| Compound | Case | Method | Smallest bond length between N of the adsorbate and Ru of the surface [Å] | N–H bond length in the adsorbate [Å] | Adsorbate N–N bond length [Å] |
|---|---|---|---|---|---|
| N$_2$H$_4$* on dmpd-precovered Ru(0001) (1.3 dmpd/nm²) | 1.59 nm² cell, dmpd: 2,4-dimethylpentadienyl | rev-vdW-DF2 | 2.20 | 1.03 | 1.47 |